According to DFT (PBEsol), Cs3RbMg4Bi4 (space group I4mm, No. 107) has a volume of 36.9 Å³ per atom.
At the DFT (PBEsol) level, MnNi5 (space group Cmmm, No. 65) shows a volume of 10.7 Å³ per atom.